First-principles data

When the point defect Fe_Y in C-type yttrium oxide (charge -2, spin 3/2, on the Y site with 6 O at a mean 2.28 Å, about C1 symmetry, nucleus: Y with 6 O at 2.25 to 2.36 Å, 3.2 Å from the atom with the most spin, mean of 2 alike) is calculated with PBEsol on HSE06 geometries (remark: hardly checked against measurements for such a metal; the isotropic part lacks core polarization), the A_iso(⁸⁹Y) is 3.79 MHz and the anisotropic ⁸⁹Y hyperfine parameter b (A∥ = a + 2b) is 0.34 MHz.